Calculated properties

compound, symmetry, case, theory, result
bare GaAs(111)A-(2×2), -, "neutral Te atom on As's site, 1.66 nm² supercell", r2SCAN+rVV10, "Bader charge of the Te atom (in the second atomic layer (a fourfold site)) -0.58 e; Bader charge of the Te atom (in the second atomic layer (a threefold site)) -0.42 e; Bader atomic charge of Te in the fourth atomic layer from the surface -0.59 e; Te Bader charge, sixth atomic layer -0.56 e"
zinc-blende GaP, F-43m, Te on P's site, r²SCAN, Bader charge of the Te atom in charge state +1 -0.54 e